DFT results

- LiAg₂Al [P4/mmm], P4/mmm order with 33% unlike pairs: DFT-LDA (remark: doubtful: it includes the strain energy of another functional's geometry) relative energy vs. Fm3̄m ordering 82.52 meV/atom
- ordered In₀.₅Ga₀.₅As [P3m1]: DFT-LDA compression modulus 64 GPa
- MoSTe [R3m]: r²SCAN+rVV10 calculated band-gap energy 0.60 eV
- ordered W₀.₅Mo₀.₅S₂ [P6̄m2]: PBE+D3(BJ) length of lattice vector a 3.151 angstrom, unit-cell edge length c 12.09 angstrom, density 6.517 g/cm^3, average nearest-neighbour interatomic distance 2.403 angstrom
- Ti₂Co₃Al₃ [P4̄m2], -0.75% biaxial strain in the (001) plane: GGA-PBE strain along the (001) plane normal 0.816 %
- HgPb [P-6m2]: PBE+D3(BJ)+SOC electronic DOS in a window of about ±0.2 eV centered on the Fermi energy 0.382 states/eV per atom
- GaScO₃ [R32]: r²SCAN atomic volume 10.8 A^3/atom
- NiW₂ [Fm3̄m]: r²SCAN electronic DOS in a window of about ±0.2 eV centered on the Fermi energy 1.149 states/eV per atom, ⟨vF⟩ 4.069 10⁵ m/s